Computed values

According to r²SCAN, KMnAs₃O₉ (P6̄c2) has a largest spin moment on one atom of 4.540 μB.